First-principles data

r2SCAN+rVV10 run on ordered Rb0.5K0.5PbSb [P3m1], 121Sb nuclear gamma resonance (NGR) spectrum finished: mean isomer shift against InSb = -0.40 mm/s
r2SCAN meta-GGA run on Co3MgNb2Sb3 [Cc], 121Sb nuclear gamma resonance (NGR) spectrum finished: mean isomer shift against InSb = 2.87 mm/s